Task: estimate the r²SCAN+rVV10 shifted to the HSE06 gap result for C15H15NO4S (P-1).
Answer: direct absorption onset at α = 1 μm⁻¹ 4.14 eV, theoretical onset energy in excess of the band gap E<sub>g</sub> 0.20 eV, direct absorption onset at α = 10 μm⁻¹ 4.17 eV, α at 589 nm (direct transitions only) 0.00 per μm and ideal PCE at 0.5 μm absorber thickness (direct transitions only) 0.0 %

Task: estimate the r²SCAN+U result for CaCu<sub>2</sub>F<sub>6</sub> (#12).
Answer: maximum spin moment within an atomic sphere 0.80 μ_B